α-cristobalite SiO2(101) with 2.4 OSiMe3 and 2.4 OH per nm², reaction O-H* + AlMe3 → O-AlMe2* + CH4 (first ligand exchange), simulation box cross-sectional area: 1.63 nm2 by HSE06-D3(BJ)//r²SCAN+rVV10 with a ωB97M-V cluster correction (remark: r2SCAN+rVV10 missed its lab check on barriers) => ΔE‡ relative to the adsorbed reactants 0.64 eV, ΔE‡ relative to separated reactants -0.33 eV, transition-state energy relative to the adsorbed products 1.68 eV
InAs(001)-β2(2×4), clean, reaction H2O(g) → OH* + H* (dissociative adsorption) at the two atoms of one dimer (bare As and bare As), top-layer dimer, 2.96 nm² cell by r²SCAN+rVV10 (remark: this method missed its lab check on barriers; a higher saddle may lie on the way; the adsorbed state is at another site) => activation energy with respect to the adsorbed reactant 2.75 eV
otherwise H-covered Si(001)-2×1, reaction GeCl3* + H* → GeCl2* + HCl(g) (elimination from an adsorbed fragment; the group's Cl leaves with the other site's H) at the two atoms of one dimer (Si-GeCl3 and Si-H), 2.36 nm² cell by HSE06-D3(BJ)//r²SCAN+rVV10 with a CCSD(T) cluster correction (remark: not checked against measurements; the saddle may be that of another motion) => Ea 3.04 eV
otherwise bare GaAs(110) surface under +1.5% biaxial strain, reaction CH3* + H* → CH4(g) (recombinative desorption) at two bonded surface atoms (Ga-CH3 and As-H), slab model with a 1.39 nm² lateral cell by rev-vdW-DF2//r²SCAN+rVV10 (remark: r2SCAN+rVV10 missed its lab check on barriers; a higher saddle may lie on the way) => Ea 1.47 eV, barrier for the back reaction of the adsorbed products 1.88 eV